According to r²SCAN+rVV10 shifted to the HSE06 gap, monoclinic Li$_{4}$ZnBr$_{6}$ (Cc, no. 9) has a n$_{∞}$ of 1.75, an electronic dielectric constant of 3.06, a refractive index at 589 nm of 1.78, a Δn(λ → ∞) of 0.016, an optical anisotropy Δn (589 nm) of 0.018 and an Abbe number of 35.

At the DFT-r2SCAN level, tetragonal SrScPd (P4/nmm, no. 129) shows an unscreened Drude plasma frequency ħω_p of 2.98 eV, a minimum Drude plasma frequency over polarization directions of 1.88 eV, a lowest plasmon energy ħω_pl of 9.65 eV, a localized surface plasmon resonance quality factor −ε$_{1}$/ε$_{2}$ at 633 nm of 0.55, a solar absorptance α$_{s}$ (opaque) of 46 % and a VLT (10 nm film) of 43 %.

According to DFT-r2SCAN, monoclinic Ni$_{6}$PdPt$_{3}$ (P2$_{1}$/m, no. 11) has a net magnetic moment μ of 0.67 μB per atom.

According to r²SCAN+U+rVV10, monoclinic TlCaVBr$_{6}$ (C2/c, no. 15) has a density of states effective mass for electrons of 1.6 m_e, an effective density of states in the conduction band at 300 K of 5.2e+19 cm^-3, a gap to the next-higher conduction band in the same spin channel of 0.02 eV, an energy of the opposite-spin conduction band minimum above the CBM of 1.25 eV, an effective mass of a hole (m*$_{h}$) of 0.80 m_e and a valence band DOS mass of 0.70 m_e.

According to DFT-r2SCAN, the 193Ir Mössbauer spectrum of hexagonal LaIrAs (P6$_{3}$/mmc, no. 194) has an Ir Mössbauer shift δ (w.r.t. Ir metal) of 0.24 mm/s.

At the r²SCAN+U level, CuCoV4O12 (P1) shows an elastic modulus c$_{45}$ of 0.4 GPa, an elastic modulus c$_{46}$ of -0.7 GPa and an elastic modulus c$_{56}$ of -0.2 GPa.

According to r²SCAN+rVV10, tetragonal Ba$_{4}$BiP (P4/mmm, no. 123) has a formation enthalpy of -0.99 eV per atom.

According to r²SCAN+U, monoclinic BiMgFeO$_{5}$ (P2$_{1}$/c, no. 14) has a modulus of the magnesium nuclear quadrupole coupling e²Qq/h of 4.76 MHz, a highest pure quadrupole resonance frequency of magnesium of 1.33 MHz, an electric field gradient (EFG) V$_{zz}$ at iron nuclei of 6.03 ×10²¹ V/m² and a (V$_{xx}$ − V$_{yy}$)/V$_{zz}$ at the Fe site of 0.54.